BaPdGe2(10-10) slab (R-3m), 12.4 Å thick layer
functional: DFT-LDA
mean density of states in a window of roughly ±0.2 eV centred on EF: 0.328 states/eV per atom

Ta2SnSe4 (Imm2)
functional: HISS
mean density of states in a window of roughly ±0.2 eV centred on EF: 0.295 states/eV per atom

La2Ni2Sn (P4/mbm), (100) surface, 7.5 Å film
functional: r2SCAN+rVV10
remark: doubtful
mean density of states in a window of roughly ±0.2 eV centred on EF: 0.716 states/eV per atom

Pt2Ni3(110) slab (I4/mmm), 5.7 Å thick layer
functional: HSEsol
remark: doubtful: the cells may be in different spin or electronic states, so their differences needn't come from the stated change
mean density of states in a window of roughly ±0.2 eV centred on EF: 0.299 states/eV per atom
near-EF spin polarization: -25.72 %
highest spin magnetic moment among all atomic sites: 1.295 μ_B

Ti2Co2Cu (P4/mbm), (101) surface, 10.5 Å film
functional: r2SCAN meta-GGA
mean density of states in a window of roughly ±0.2 eV centred on EF: 0.691 states/eV per atom

CaRu4Sn6(001) slab (I-42m), 14.7 Å thick layer
functional: r2SCAN+SOC
mean density of states in a window of roughly ±0.2 eV centred on EF: 0.695 states/eV per atom

ScPdSi(11-20) slab (P-6m2), 4.2 Å thick layer
functional: r2SCAN meta-GGA
mean density of states in a window of roughly ±0.2 eV centred on EF: 0.604 states/eV per atom

Ta2Rh3 (Fdd2)
functional: vdW-DF-cx
mean density of states in a window of roughly ±0.2 eV centred on EF: 0.694 states/eV per atom

BaPt2In (P63/mmc), (10-10) surface, 12.0 Å film
functional: r2SCAN+SOC
mean density of states in a window of roughly ±0.2 eV centred on EF: 0.520 states/eV per atom

Sc5Co4Ga(101) slab (P4/mmm), 9.2 Å thick layer
functional: rev-vdW-DF2
mean density of states in a window of roughly ±0.2 eV centred on EF: 0.742 states/eV per atom
highest spin magnetic moment among all atomic sites: 0.921 μ_B

TiPt2Al4(10-11) slab (R-3m), 10.9 Å thick layer
functional: HSE06 hybrid DFT
mean density of states in a window of roughly ±0.2 eV centred on EF: 0.229 states/eV per atom
near-EF spin polarization: -5.50 %
highest spin magnetic moment among all atomic sites: 0.905 μ_B

Zr2O(001) slab (P42/mnm), 9.8 Å thick layer
functional: r2SCAN meta-GGA
mean density of states in a window of roughly ±0.2 eV centred on EF: 0.706 states/eV per atom

La2Ni2Ga (Cmmm)
functional: DFT-LDA
mean density of states in a window of roughly ±0.2 eV centred on EF: 0.721 states/eV per atom

Mn4CuO8(100) slab (C2/m), 3.8 Å thick layer
functional: DFT (PBEsol)
mean density of states in a window of roughly ±0.2 eV centred on EF: 0.317 states/eV per atom
near-EF spin polarization: 99.55 %
highest spin magnetic moment among all atomic sites: 2.795 μ_B

BaLaZn2Si2(11-20) slab (P-3m1), 4.2 Å thick layer
functional: r2SCAN+SOC
mean density of states in a window of roughly ±0.2 eV centred on EF: 0.800 states/eV per atom

Pd2Cu7 (P-31m), (11-20) surface, 9.0 Å film
functional: DFT (PBEsol)
mean density of states in a window of roughly ±0.2 eV centred on EF: 0.368 states/eV per atom